Within r²SCAN with HSE06 band edges, Pb_Zn in zinc-blende ZnSe (growth conditions chosen to minimise the dopant's formation energy, chemical potentials of -1.34 eV (Pb) and -1.7 eV (Zn) referenced to the elements) (remark: not checked against measurements) is found to have a formation energy E_f of the defect with charge +2 for a Fermi level at the top of the valence band of 0.19 eV, a formation energy E_f of the defect with charge +1 for a Fermi level at the top of the valence band of 0.55 eV, a formation energy E_f of the defect with charge 0 for a Fermi level at the top of the valence band of 1.50 eV and a formation energy for E_F in the middle of the band gap of 1.50 eV.

a free-standing (001) slab of antipolar orthorhombic (Pbca) ZrO₂ with 6 cation layers (orientation given for a 10.1 × 5.3 × 5.1 Å bulk cell, uncapped, aluminum doping in the outermost cation plane, 2 Al in place of Zr with 1 oxygen vacancy per 53 Å² cell) was studied in one-shot HSE06 on r²SCAN+rVV10 orbitals and geometries (remark: not checked against measurements), where its dissolution energy of α-Al₂O₃ in the host, with monoclinic ZrO₂ expelled equals 0.240 eV per Al.

one Rh interstitial in carbon-doped oxide (SiCOH) with a methyl-to-Si ratio of 1/3 (total charge +1, sample mean over the set of cells) was studied in HSE06 on r²SCAN geometries (remark: not checked against measurements; the glass is a bond-switching model), where its diffusion barrier for 10 Å of travel starting at the global-minimum site equals 0.68 eV.

Within r²SCAN with HSE06 band edges, interstitial Al in ZrSiO4 (I41/amd) (remark: a lower state may be missing) is found to have a zero-phonon line for hole capture in charge state +1 of 4.50 eV, a Franck–Condon shift for hole capture at charge +1 of 2.24 eV, a mean energy of the phonons coupled to hole capture by a centre of charge +1 of 67 meV, a crossing-point barrier for nonradiative multiphonon hole capture by the center in charge state +1 of 0.57 eV and a 300 K emission peak width (FWHM) for capture of a VBM hole by the +1 charge state of 0.98 eV.

Within r²SCAN+rVV10//rev-vdW-DF2, the reaction SiH₂I₂* → SiH₂I* + I* on Co/Si-terminated CoSi(100) precovered with 1.9 (EtCp) per nm² (slab cell with a surface area of 1.56 nm²) (remark: not checked against measurements; it may split as it lands; the slab's lower magnetic state isn't used) is found to have a ΔE_rxn (species adsorbed separately) of -0.92 eV.

AlAs (F-43m) with C on 1.56% of the As sites (3.4×10²⁰ cm⁻³) (periodic array of neutral dopants, at the undoped r2SCAN lattice, no spin-orbit coupling) was studied in TASK on r²SCAN geometries (remark: not checked against measurements), where its conduction band edge shift ΔE_c on doping (lowest split level) equals -0.004 eV, its spectral weight of the lowest sublevel of the split CBM equals 66 %, its ΔE_C on doping, 2nd-lowest sublevel of the split edge equals 0.064 eV and its Bloch spectral weight of the next-to-lowest level of the split CB edge equals 33 %.

Within HSE06 ΔSCF on r²SCAN+rVV10 geometries, an N atom (in C11H24N3Zr; bonded to 2 C and Zr; N-C 1.44 to 1.45 Å, N-Zr 2.04 Å) of reacted ZrCp(NMe2)3 (turned into C11H24N3Zr (with H from the slab, on O)) on amorphous SiO₂ with 4.1 OH groups/nm² (surface coverage 0.69 nm⁻²) (remark: not checked against measurements; one small patch, and a learned potential made the glass; the surface is metastable, as it has a lower form; other products may be lower) is found to have a N 1s chemical shift relative to N bonded to 2 C and Zr in gaseous cyclopentadienyltris(dimethylamido)zirconium, averaged over 3 such atoms of 0.16 eV.

a 6-atom Au cluster on bare rutile TiO2(110) (unreacted with the surface) was studied in r²SCAN+rVV10 (remark: this method missed its lab check; depends on the slab's thickness), where its total energy difference, heaped or upright configuration minus flat-lying configuration equals -0.11 eV.